| Formula | Symmetry | Method | ε1 at 633 nm | ε″(633 nm) |
|---|---|---|---|---|
| hexagonal SnHgYb | P63mc, no. 186 | r²SCAN | 23 | 24 |
| YAu4Si2 | Cmmm | r²SCAN | -3.1 | 16 |
| rhombohedral Ir2V3Nb3 | R32, no. 155 | r²SCAN | -5.0 | 41 |
| tetragonal Al2PdCr | P4/mmm, no. 123 | r²SCAN | 7.3 | 16 |